1. L12 Fe₃Al: HSE03 theoretical band gap 0.0 eV [experiment: Fe3Al (Fm-3m): band gap 0 eV (metallic, no gap)]
2. MgNi2In, (10-10) film, about 11 Å thick (on the ordered crystal's own axes), with Al for the outermost In: DFT-PBEsol density of states within about 0.2 eV of the Fermi level 0.732 states/eV per atom
3. Ga₂Al₃As₅(010) surface in Cm, 6.0 Å slab: PET-OMAD-S (machine-learned potential) surface energy 0.8 J/m²
4. SrAu₂SnS₄(010) surface in I222, 7.6 Å slab: hybrid DFT (HSE06) theoretical smallest direct gap 2.471 eV
5. LiPtSn in F4̄3m: LDA+SOC density of states within about 0.4 eV of the Fermi level 0.466 states/eV per atom
6. Ni₂PtF₈, thin (001)-oriented layer, thickness: approx. 8 Å, indexing: ordered cell, substitution: H for outermost F: EV93 net magnetic moment 0.4 μB per atom
7. V₈Sn in I4/mmm: DFT-PBEsol elastic constant C33 299.4 GPa, elastic constant C44 70.80 GPa, Poisson's ratio (Hill average) 0.335, longitudinal speed of sound in a polycrystal 6.197 km/s, transverse speed of sound in a polycrystal 3.086 km/s, elastic Debye temperature 429.0 K
8. La₂Ir(101̄0) surface in P3̄m1, 3.6 Å slab: DFT (r2SCAN) surface energy 1.0 J/m²